Calculated properties

formula  symmetry  system  functional  remark  result
aqueous oxidation of the Si-H bond of Si(OSiH3)2(SiH3)-H (a cluster model of silicon's native oxide) by HO2⁻  -  with 3 extra water molecules treated explicitly, 1 mol L⁻¹ etchant, oxidation via a multistep mechanism  ωB97M-V/SMD//B3LYP-D4  this method missed its lab check; the change with temperature is unreliable  Gibbs energy of activation at 80 °C taken as the largest increase from the reactants or any preceding minimum 59.5 kJ mol⁻¹; log10 of the Eyring rate constant per bond (s⁻¹) at 80 °C and 1 M etchant 4.1
rutile SnO2(110) fluorinated to a coverage of 9.3 F atoms/nm²  -  reaction Sn* + 4 F* + 4 Sn(acac)2(g) → Sn vacancy + Sn(acac)4(g) + 4 SnF(acac)(g) at a top Sn atom (originally bonded to 5 O and 1 F), 1.29 nm² supercell  r2SCAN+rVV10  this method missed its lab check on which materials etch; sensitive to the slab's thickness  ΔE_rxn per atom removed (overall reaction) 5.27 eV
reaction Mo((CH3)3CN)2(N(CH3)2)2* + O* → Mo((CH3)3CN)2(CH3NCH2)(N(CH3)2)* + OH* on Mo(110)  -  -  RPBE//rev-vdW-DF2  -  activation barrier with respect to the separately adsorbed reactants 1.54 eV
gaseous VO(OiPr)3  -  name: triisopropoxooxovanadium  B2GP-PLYP-D3(BJ)//ωB97X-D3(BJ)  not checked against measurements  IP_ad 8.97 eV; vertical first electron affinity -0.38 eV; electron affinity E(optimized neutral) − E(optimized anion) 0.87 eV; VDE of the anion 1.67 eV
one Mo solute atom at a substitutional site 4.0 Å under the FM Co(0001) surface  -  -  rev-vdW-DF2  this method missed its lab check on pure metals  energy to replace one cobalt atom with molybdenum, using solid molybdenum and ferromagnetic solid cobalt as reservoirs 0.60 eV
3C-SiC  -  Be-for-C substitution, q = +4, Be relaxed off-site to a vacancy–interstitial-like geometry, no electron–phonon scattering, defect density 1e20 cm⁻³  PBEsol (partly with r2SCAN force constants) + T-matrix and Boltzmann transport  the same calculation in r2SCAN missed its lab check on dopants that give free carriers; the defect's scattering is probably a little low; from a small supercell, whose images affect the defect strongly  mode-averaged phonon-defect scattering rate at ν = 2 THz 0.38 ns⁻¹; mode-averaged phonon-defect scattering rate at ν = 3 THz 2.6 ns⁻¹; mode-averaged phonon-defect scattering rate at ν = 4 THz 14 ns⁻¹; mode-averaged phonon-defect scattering rate at ν = 6 THz 280 ns⁻¹; mode-averaged phonon-defect scattering rate at ν = 8 THz 140 ns⁻¹; mode-averaged phonon-defect scattering rate at ν = 12 THz 140 ns⁻¹
Al(N(CH3)2)2(CH3COCHCOCH3) surface species on the Al/Ni-terminated (110) facet of NiAl  -  acac: acetylacetonate  r2SCAN+rVV10//rev-vdW-DF2  the same calculation in rev-vdW-DF2 missed its lab check  adsorption energy (negative values indicate binding) -2.25 eV; formation energy w.r.t. Al(s) + CH4(g) + H2O(g) + NH3(g) + H2(g) 5.64 eV
wurtzite GaN  P63mc  Cr on Ga's site, charge 0, spin 3/2, about C1 symmetry  DD-PBE0 on HSE06 geometries  -  spin population summed over all Cr atoms 2.79 electrons; spin population summed over all Ga atoms 0.10 electrons; spin population summed over all N atoms 0.10 electrons
WSe2 (2H, freestanding monolayer, 4% biaxial tension) with Se in place of one W atom  -  -  dielectric-dependent range-separated hybrid r2SCAN  such values missed their lab check  E(0/+) - E_VBM 0.33 eV; E_CBM - E(0/+) 1.62 eV; ε(+1/0) vs. vacuum -5.51 eV; E(-/0) - E_VBM 1.55 eV; E_CBM - E(-/0) 0.40 eV; ε(0/-1) vs. vacuum -4.29 eV
beta-Ga2O3  C2/m  interstitial Ni  DFT-r2SCAN  -  shortest Ni–O bond length, q = +4 1.84 Å; shortest Ni–O bond length, q = +3 1.84 Å; shortest Ni–O bond length, q = +2 1.90 Å; shortest Ni–O bond length, q = +1 1.82 Å; shortest Ni–O bond length, q = 0 1.80 Å
native copper oxide modeled as Cu2O(100) with 5.6 bridging OH nm⁻²  -  reaction O-H* + MoOCl4 → O-MoOCl3* + HCl, surface cell area 1.43 nm²  r2SCAN+rVV10  this method missed its lab check on barriers; a spin crossing wasn't calculated  energy of the transition state with respect to the separated reactants -2.22 eV
a-Si3N4 with 4.3 NH2/nm² and 4.3 NH/nm²  -  reaction [C2H2N3]* + Mo(CO)6 → [C2H2N3]Mo(CO)5* + CO at a full inhibitor layer of 1,2,4-triazole (bound by triazole + NH2* → C2H2N3* + NH3; 3.4 per nm²), surface cell area 1.16 nm²  r2SCAN+rVV10  one patch of a glass that a learned potential made; the slab has a lower form  reacting Mo···N separation at the transition state 2.85 Å; reacting Mo···C separation at the transition state 2.85 Å